Task: estimate the DFT (r2SCAN) result for a Si-on-Ge substitution (Si_Ge) in Ni₅SnGe (space group P4/mmm) (1 of 4 replaced).
Answer: energy of substitution -0.76 eV

Q: What does r2SCAN+SOC give for a Be-on-Ge substitution (Be_Ge) (site 1 of 2) in Pt₂Ge (space group P31m) (1 of 9 replaced) (remark: doubtful: it includes the strain energy of another functional's geometry)?
A: The energy of substitution is -0.41 eV.

Q: What does DFT (r2SCAN) give for a Ni-on-Sn substitution (Ni_Sn) in stannite Cu₂CdSnSe₄ (1 of 4 replaced)?
A: The energy of substitution is 1.06 eV.

Q: What does DFT (LDA) give for a Br-on-Cl substitution (Br_Cl) in a sheet of CdClI (1 of 12 replaced)?
A: The energy of substitution is 0.20 eV.

Task: estimate the DFT-PBEsol result for Al substituting for In in Mg6In2N (space group P4/mmm) (1 in 8).
Answer: energy of substitution 0.46 eV

Q: What does hybrid DFT (HSE06) give for a Br-on-Te substitution (Br_Te) (3-fold site) in Sb₄Te₃ (space group R3̄m) (1 of 12 replaced) (remark: doubtful: it includes the strain energy of another functional's geometry)?
A: The energy of substitution is 0.29 eV.

Task: estimate the PET-OMat-S (machine-learned potential) result for an Au-on-Cu substitution (Au_Cu) in Ag₂CuSnSe₄ (space group I4̄) (1 of 4 replaced).
Answer: energy of substitution 0.51 eV

Q: What does BEEF-vdW give for a Cu-on-Ag substitution (Cu_Ag) (site 2 of 2) in MgAg₂SnTe₄ (space group I4̄) (1 of 8 replaced) (remark: doubtful: it includes the strain energy of another functional's geometry)?
A: The energy of substitution is 0.19 eV.